DFT results

RuCo₂PdSi₈ (P4/mmm); PBE; V/N 14.2 A^3/atom